DFT results

isolated Co adatom on F-passivated Si(111) with one F per top-layer Si atom / rev-vdW-DF2 (remark: the same calculation in r2SCAN+rVV10 missed its lab check on metal adatoms; the adatom is metastable, as it's lower once it enters or rearranges the surface; it lies within the top layers, so is no ordinary adatom; an idealized termination) / E_ad, free-atom reference (negative for exothermic adsorption) -3.785 eV
GaN (gallium nitride), substitutional P on the N site, direction-averaged, at a neutral defect density of 1e20 cm^-3 / r2SCAN + T-matrix and Boltzmann transport (remark: this method missed its lab check) / κ_lat(200 K) 256 W/mK / κ_lat(400 K) 123 W/mK / κ_lat(600 K) 83.4 W/mK
AlSb (aluminum antimonide) (space group F-43m), phosphorus replacing antimony at the intrinsic stacking fault on the (111) plane, charge state 0 / PBEsol on rescaled r2SCAN geometries (VASP) (remark: not checked against measurements) / ΔE_seg (site adjacent to the fault plane, nearest position, negative = segregation favored) 0.017 eV / ΔE_seg (most favorable site near the fault, negative = segregation favored) 0.005 eV
rutile MgF2 (space group P42/mnm), interstitial B, with the pure elements as reservoirs / hybrid DFT (HSE06) (remark: a lower state may be missing; not checked against measurements) / E_form (E_F at midgap) 2.96 eV / thermodynamically stable charge state at E_F = E_VBM + E_g/2 3 e / energy of formation for net charge +3 with the electron chemical potential at the VBM -11.24 eV / energy of formation for net charge +1 with the electron chemical potential at the VBM 0.08 eV / energy of formation for net charge 0 with the electron chemical potential at the VBM 7.60 eV / energy of formation for net charge -1 with the electron chemical potential at the VBM 15.43 eV
e + SiH3(CF3) → CF3 + SiH3+ + 2e (dissociative ionization, gas phase) / CCSD(T)//ωB97X-D3(BJ) (remark: not checked against measurements) / thermodynamic threshold (T = 0 K) 11.74 eV
gas-phase dissociation RuMeF2⁻ → RuF2 + CH3⁻ / ωB97M-V//ωB97X-D3(BJ) (remark: not checked against measurements) / reaction energy for dissociation at 0 K 3.86 eV
amorphous 1:3:2 indium-gallium-zinc oxide, Zn atom (bonded to 4 O; 3.16 Å from the defect) at interstitial H (charge -1; as a hydroxyl; nearest metals Zn at 2.4 Å, In at 2.7 Å, In at 2.8 Å, Ga at 2.8 Å and Ga at 3.0 Å) / HSE06 on r2SCAN geometries (remark: such values missed their lab check; a learned potential made the glass; it may ionize in a larger cell; metals trap two of the electrons, and in HSE06 such forms are almost never as stable as charge +1; the sign means little, as η is near 1) / QCC C_Q for Zn-67 20.9 MHz
W_2 on ML 1T-PtSe2, most stable structure located, not reacted with the substrate / r2SCAN+rVV10 (remark: this method missed its lab check; rests on an intact structure that is metastable against reacting with the surface; the flat form isn't level) / E_f/atom, referenced to the bulk metal 4.95 eV / energy released per atom on forming the adsorbed cluster from free gas-phase atoms (positive if exothermic) 3.40 eV
H2* → 2 H* on Si-terminated IrSi(011) (b < a < c setting) / RPBE//rev-vdW-DF2 (remark: not checked against measurements) / reaction energy E_rxn, non-interacting separate adsorbates -0.48 eV
wurtzite GaN alloyed with Mg and Mo at 25% and 8.33% of the cation sites, respectively, 0 GPa, Ga32Mg12Mo4N48 quasirandom supercell, single configuration / DFT (r2SCAN) (remark: the same calculation in r2SCAN+rVV10 missed its lab check; the gap is narrow, which makes responses unsure) / ε_∞ perpendicular to c 6.18 / optical dielectric constant along the c-axis 6.34
hydrolysis in liquid water of the Si–C linkage of a SiF3-CH3 cluster representing a low-dielectric-constant organosilicate, pure water, 3 explicit water molecules added, via the associative pathway / DLPNO-CCSD(T)/CBS//B3LYP-D4 plus ωB97M-V/SMD solvation (remark: this method missed its lab check) / ΔG‡ at 25 °C (maximum rise in G from the reactants or any prior minimum) 166.3 kJ mol⁻¹ / log10(k_Eyring/s⁻¹) per bond at 25 °C in pure water -16.3
OC(O)CC(O)CF2O(a) → OC(O)CC(O)CFO(a) + F(a) on the Cu(111) facet / optB88-vdW//rev-vdW-DF2 (remark: the same calculation in rev-vdW-DF2 missed its lab check) / forward activation barrier from the adsorbed reactant 0.09 eV
fcc-Ir(111)/C40-TaSi2(0001) interface, lowest layer listed first, 3 and 1 surface cells matched, strain within 0.7%, close-packed rows parallel / r2SCAN + Landauer transport (remark: this method missed its lab check on sharp joins of pure metals; an idealized interface) / resistance-area product 2.36 fΩ m² / average electron reflection coefficient, incident from the bottom Ir 86.9 % / mean interface reflection probability for electrons from the upper TaSi2 29.2 % / Landauer conductance per unit cross-sectional area 0.2461 ×10¹⁵ S/m²
epitaxial In0.5Ga0.5P on GaAs(001) with no misfit strain relaxation, In atom (bonded to 4 P at 2.52 Å; 7.7 Å into the In0.5Ga0.5P from the interface) in a stack / HSE06 ΔSCF (remark: atoms' shifts narrowly missed their lab check; one small model of the interface; the alloy is an ordered stand-in) / In 3d chemical shift from the average binding energy in the bulk-like region of the In0.5Ga0.5P -0.01 eV
the reaction SiClN(CH3)2* → SiN(CH3)2* + Cl* on Si-terminated NbSi2(10-12) / optB88-vdW//rev-vdW-DF2 (remark: the same calculation in rev-vdW-DF2 missed its lab check) / forward activation barrier from the adsorbed reactant 0.69 eV
clean In0.5Ga0.5As(110) surface, etch step *AsH2 + *AsH → *As + AsH3(g) (AsH3 forming from AsH2 and a neighbouring AsH; once the site has reacted with 3 HF), 1.46 nm² slab cell / ωB97M-V//r2SCAN+rVV10 (remark: not checked against measurements; a higher saddle may lie on the way; the alloy is an ordered stand-in; the initial surface may have a lower form; the saddle covers only a later part of the step) / activation barrier 1.13 eV
gas-phase ion-pair formation e⁻ + GeMe(NMe2) → Ge(NMe2)⁺ + CH3⁻ + e⁻ / r2SCAN-D4//ωB97X-D3(BJ) (remark: not checked against measurements) / thermodynamic threshold (T = 0 K) 9.20 eV
rs-AlN with 29.2 cation% Sc, 0 GPa, Al34Sc14N48 quasirandom supercell, single configuration / DFT-PBEsol / lattice constant a 4.191 Å
a-HfO2 (6.7 OH/nm²), reaction [C6H6N]* + HfCp2Cl2 → Cl* + [C6H6N]Hf(C5H5)2Cl (HfCp2Cl2 = dichlorobis(cyclopentadienyl)hafnium) at a full inhibitor layer of aniline (bound by aniline + OH* → C6H6N* + H2O; 4.2 per nm²), less one molecule per cell,, 1.19 nm² periodic slab, gas held at 10 Pa / transition-state theory on rev-vdW-DF2//r2SCAN+rVV10 (remark: not checked against measurements; from a constrained structure, not a true saddle; one patch of a glass that a learned potential made; with estimated vibrations) / activation energy of the reaction from the adsorbed state, from the local Arrhenius slope at 250 °C 2.07 eV / log10 of the rate constant from the adsorbed state in s⁻¹ at 250 °C -6.5 / log10 of the reverse rate constant in s⁻¹ at 250 °C -7.4 / log10 of the reaction probability per impingement at T = 250 °C -17.9
ZrO2:Y (6.25 cat%) in the monoclinic P21/c phase with compensating V_O on 1.56% of sites, Zr30Y2O63 SQS supercell, one configuration, matched to the polar phase's (001) plane at 0% biaxial strain, own lowest-energy orientation / DFT-PBEsol (remark: not checked against measurements) / direction-averaged clamped-strain static permittivity 20.1 / static ε^S_33 in the film frame, long axis along the normal and twofold axis in the plane 17.1 / mean optical dielectric constant 5.22 / smallest eigenvalue of the static ε_r tensor at zero strain change 16.8 / intermediate principal value of the clamped static dielectric tensor 21.3 / ε_max^S (static, largest principal value) 22.2
β-Si3N4(0001) slab terminated by 6.0 NH2 and 6.0 NH per square nanometer of surface, O atom (in C12H27HfO3; bonded to C and Hf; accepting an H bond from N; one of 3 alike) of the adsorbed product of the step N-H* + Hf(OtBu)4 → N-Hf(OtBu)3* + tBuOH, θ = 0.67 nm⁻² / PBEsol ΔSCF on r2SCAN+rVV10 geometries (remark: not checked against measurements; the product may have lower forms) / core-level O 1s binding-energy shift (relative to O bonded to C and Hf in gaseous Hf(OtBu)4) -1.32 eV
the reaction MoO2NCl* + H* → MoO2N* + HCl* on Mo/N-terminated β-Mo2N(001) / r2SCAN+rVV10//rev-vdW-DF2 (remark: this method puts whole depositions too far uphill) / reaction energy E_rxn, non-interacting separate adsorbates 1.96 eV
gaseous SiCl3(NSi2H6)⁺, doublet, cation of: trichloro(disilylamino)silane / ωB97X-D3(BJ) / Hirshfeld charge of the central Si atom 0.42 e / partial charge per Cl atom (Hirshfeld) 0.01 e / Hirshfeld charge on the disilylamido ligand 0.55 e / Hirshfeld spin population on the central Si atom 0.03 / minimum stockholder (Hirshfeld) spin population at an individual Cl atom 0.00 / maximum Hirshfeld spin population on a single Cl atom 0.04
gas-phase dissociative electron attachment e⁻ + HiPr-fmd → iPr-fmd + H⁻, parent molecule: N,N'-diisopropylformamidine / PBE0-D3(BJ)//ωB97X-D3(BJ) (remark: not checked against measurements) / thermodynamic threshold (T = 0 K) 3.37 eV
titanium-doped wurtzite Al0.75Sc0.25N (12.5% of the cation sites) with 4.17% compensating cation vacancies, zero stress, one Al28Sc12Ti6N48 special quasirandom structure (SQS), single-domain / DFT (r2SCAN) (remark: the same calculation in r2SCAN+rVV10 missed its lab check; uncertain, as one strain is very soft) / piezoelectric charge constant d31 -14.1 pm/V / piezoelectric charge constant d15 -1.3 pm/V
A-La2O3, diffusion of the F_O-V_O complex, path: the lowest for long-range travel within one plane, charge +3 / DFT (r2SCAN) (remark: the pair may not be bound; not checked against measurements) / E_mig 0.67 eV
amorphous 1:1:4 indium-gallium-zinc oxide, O atom (of a hydroxyl; neighbours Zn at 2.05 Å (which has 4 O), Zn at 2.05 Å (4 O), Zn at 2.15 Å (4 O); H at 0.987 Å; 0.99 Å from the defect) at interstitial H (charge +1; as a hydroxyl; nearest metals Zn at 2.5 Å, Zn at 2.5 Å, Zn at 2.6 Å, Zn at 2.7 Å and Ga at 3.2 Å) / HSE06 on r2SCAN geometries (remark: such values missed their lab check; a learned potential made the glass) / ¹⁷O C_Q -4.89 MHz / quadrupole asymmetry parameter η 0.33
aqueous cleavage of the Si-H bond of Si-H on the dimer of a nine-atom cage cut from Si(100) and capped with H (a cluster model of silicon) by HF, reactants plus 3 explicit H2O, etchant conc. 1 M, direct non-adduct route / PBE0-D3(BJ)/SMD//B3LYP-D4 (remark: this method missed its lab check) / ΔG‡ at 25 °C (maximum rise in G from the reactants or any prior minimum) 114.2 kJ mol⁻¹ / log10 k (Eyring, per bond, k in s⁻¹, 25 °C, 1 M etchant) -7.2
one Mo atom replacing one Al atom 5.3 Å under the Al-terminated (110) face of Al3Ta / rev-vdW-DF2 (remark: this method missed its lab check on pure metals) / reaction energy ΔE for host + Mo(s) → Mo-substituted host + Al(s) 1.61 eV
single CO molecule on a suspended graphene membrane with one hydrogen-passivated pore (six atoms of one ring removed, 6 edge sites, one H per site) / HSE06-D3(BJ) on r2SCAN+rVV10 geometries (remark: r2SCAN+rVV10 missed its lab check on the few such cases measured) / ΔE_ads in the physisorption well (negative when bound) -0.195 eV
(Y, F) co-substituted perovskite SrHfO3 (1 Y on Hf sites and 1 F on O sites per 8 formula units), stress-free P1 cell, most stable ordering found, pseudocubic frame with a ≤ b ≤ c / DFT (LDA) (remark: not checked against measurements) / a 4.053 Å / unit-cell edge length b 4.059 Å / c lattice parameter 4.060 Å / V/Z 66.79 Å3 / mean metal–anion–metal bridging angle between octahedra 153.9 ° / max. cell-angle deviation from 90° 0.6 °
substitutional Pt at the Ni site 1.4 Å below the Al-terminated NiAl(100) surface / rev-vdW-DF2 (remark: this method missed its lab check on pure metals) / segregation energy E_seg with respect to the same type of site at a depth of 4.3 Å (negative if this site is favoured) -0.12 eV